Simulation summary

formula & symmetry & system & theory & remark & result \\
\hline
C(CH₃)CH₂CH₂CHCH ring adsorbed on Rh(111) & - & - & rev-vdW-DF2 & this method missed its lab check & formation energy (against CH4(g) and H2(g)) 4.01 eV \\
AlIr & Pm3̄m & isolated [111] wire in vacuum, 1.33 nm in diameter,, 54 atoms per unit cell, composition Al₂₇Ir₂₇, T = 300 K, transport along the wire axis & RPBE on rescaled r2SCAN geometries & not checked against measurements; functionals differ widely on its moments; its moments gain little, and may vanish with more k-points; the k-mesh may miscount a channel & ballistic conductance 7.06 G₀; ballistic conductance per cross-sectional area 0.382 ×10¹⁵ S/m²; ratio to the bulk's ballistic conductance per area 1.17; ratio to the bulk's conductivity (at the same constant relaxation time) 0.350 \\
gaseous AlMe(OSiMe3) & - & name: methyl(trimethylsiloxo)aluminium & ωB97M-V//ωB97X-D3(BJ) & - & change in the cation's energy on relaxing from the neutral's geometry (the cation is rearranged) -1.07 eV; change in the anion's energy on relaxing from the neutral's geometry -0.30 eV \\
θ-Al₂O₃ & C2/m & Gaᵢ, minimum-energy geometry along the jump path & r2SCAN & a rival form or path lies close; not checked against measurements & relaxation volume (charge +1, Fermi level at the valence band top) 21.9 Å³; relaxation volume (charge +1, Fermi level at the conduction band bottom) 29.1 Å³ \\
initially bare Si0.5Ge0.5(100), with buckled dimers (p(2×2)), after adsorbing 0.8 HF per nm² & - & reaction HF(g) → HF(surface, split or whole), cell area 1.23 nm² & HSE06//r2SCAN+rVV10 & r2SCAN+rVV10 missed its lab check on metals; one random arrangement of the alloy & mean reaction energy (from zero up to this coverage) -2.43 eV \\
Bi₃Se₄ & R3̄m & r2SCAN-optimized geometry & HSE06 & without dispersion, so weakly bound layers or chains may lie too far apart & ballistic conductance per area (across the (0001) plane) 0.0937 ×10¹⁵ S/m²; ballistic conductance per area (across the (10-10) plane) 0.257 ×10¹⁵ S/m²; ballistic conductance per area (across the (11-20) plane) 0.268 ×10¹⁵ S/m²; ballistic conductance per area (across the (10-11) plane) 0.255 ×10¹⁵ S/m² \\
neutral Al atom interacting with a neutral Ar atom in vacuum & - & lowest-energy electronic solution found, vs. two non-interacting atoms & scalar-relativistic r2SCAN & not checked against measurements & interaction energy (0.4 Å apart) 1133.3 eV; interaction energy (0.45 Å apart) 826.5 eV; interaction energy (0.5 Å apart) 611.1 eV; interaction energy (0.6 Å apart) 356.1 eV; interaction energy (0.7 Å apart) 224.7 eV; interaction energy (0.8 Å apart) 151.5 eV \\
Nb & - & interstitial N (Nᵢ) diffusion, path: the lowest for long-range travel & PBEsol & an unconfirmed saddle; this method missed its lab check & migration volume (positive if pressure raises the barrier) 2.2 Å³ \\
MoCl₅ on Si(100)-(2×1) bearing an OH–H pair on every dimer in the same-side (non-alternating) arrangement along the row & - & molecular adsorption, coverage 0.85 nm⁻² & r2SCAN+rVV10 & the gap nearly closes, so it's sensitive to the cell and method & deformation energy of the surface 0.31 eV; deformation energy of the adsorbate 0.54 eV; interaction energy of the deformed adsorbate and surface -2.25 eV; nonlocal dispersion term of the adsorption energy -0.49 eV; zero-point energy change on adsorption 0.01 eV; highest harmonic wavenumber of the adsorbate 401 cm-1 \\
aqueous [In(C₂H₇O₇P₂)(H₂O)₄]²⁺ ion & - & octahedral, singlet, ligand bound by 2 phosphoryl O, protonated at alcohol O and phosphoryl O ×3; ligand, in any protonation state: 1-hydroxyethane-1,1-diphosphonate & ωB97M-V/SMD//B3LYP-D4 with 12 explicit outer waters & - & total intrinsic atomic orbital charge on the outer waters 0.89 e \\
the reaction CH3CNCH2* → CH2CNCH2* + H* on Al/Rh-terminated RhAl(110) & - & - & rev-vdW-DF2 & - & C-H distance in the transition state (breaking bond) 1.55 Å; magnitude of the transition state's imaginary frequency (rigid slab) 738 cm-1; net Bader charge on the adsorbate in the transition state -1.21 e; zero-point correction to the forward barrier -0.13 eV \\
coherent epitaxial Al film on Au(111) & - & 1 atomic layer & r2SCAN+rVV10 & - & work function 4.38 eV; shortest distance from the first layer to substrate Au 2.74 Å; Bader charge per atom of the first layer 0.66 e; magnitude of the top layer's Hirshfeld spin moment per atom 0.00 μB \\
gas-phase reaction Hf(MeCp)2(CH3)2 + HOSiH2OSiH2OH → Hf(OSiH2OSiH2OH)(MeCp)2(CH3) + CH4 & - & second reactant: a molecular model of a pair of neighbouring silanols; surface modeled: silica & PW6B95-D3(BJ)//ωB97X-D3(BJ) & not checked against measurements; a proton relay through the neighboring OH wasn't searched, and can be far lower & activation enthalpy at 298 K (from separated reactants, singlet path) -12.8 kJ/mol \\
elementary step CH₃NH₂* + * → CH₃NH* + H* on Ru(101̄5) & - & - & harmonic transition-state theory on r2SCAN+rVV10//rev-vdW-DF2 & the same calculation in rev-vdW-DF2 missed its lab check on barriers & log10 of the forward rate constant in s⁻¹ (200 °C) 4.8; log10 of the forward rate constant in s⁻¹ (300 °C) 6.2; log10 of the forward rate constant in s⁻¹ (400 °C) 7.2; log10 of the backward rate constant in s⁻¹ (300 °C, per site at unit coverages) 0.3; log10 of the reaction probability per collision from the gas (300 °C) 0.0 \\
amorphous InGaZnO₄ & - & In atom (with a share of the trapped electrons; neighbours O at 2.10, 2.24 and 2.30 Å; nearest metal In at 2.99 Å; 3.11 Å from the defect) at interstitial H (charge -1; as a hydroxyl; nearest metals Zn at 2.4 Å, Ga at 2.4 Å, Zn at 2.7 Å, In at 3.1 Å and In at 3.3 Å) & HSE06 on r2SCAN geometries & such values missed their lab check, which had only other elements; a learned potential made the glass; metals trap two of the electrons, and in HSE06 such forms are almost never as stable as charge +1; includes a lasting rearrangement of the glass & quadrupole coupling C_Q of ¹¹⁵In -287 MHz; field-gradient asymmetry η 0.44 \\
gas-phase negative ion formation via e⁻ + WF₃Cl₂ → WF₂Cl₂⁻ + F & - & - & r2SCAN-D4//ωB97X-D3(BJ) & not checked against measurements & thermochemical threshold energy at 0 K 2.72 eV \\